Simulation summary

At the LAK + Boltzmann transport with a constant mean free path level, ScIr3Si7 in R-3c (r2SCAN structure) (remark: the same calculation in r2SCAN missed its lab check; its Fermi surface is small, so slight doping could change this greatly; the mean Hall coefficient's sign depends on the scattering that is assumed) shows an initial slope dρ_H/dB of the ordinary Hall resistivity for B ∥ a at 295 K (negative if electron-like) of -43.0 ×10⁻¹⁰ m³/C, a R_H (ordinary, B → 0, B ∥ c, T = 295 K, negative if electron-like) of -282 ×10⁻¹⁰ m³/C and an orientationally averaged weak-field ordinary Hall coefficient at 295 K of -123 ×10⁻¹⁰ m³/C. At the r2SCAN+rVV10//rev-vdW-DF2 level, CH3C(CH)NH2* → CH3C(CH)NH* + H* on Al/Ni-terminated NiAl(110) (remark: not checked against measurements) shows a ΔE_rxn (species adsorbed separately) of -0.37 eV.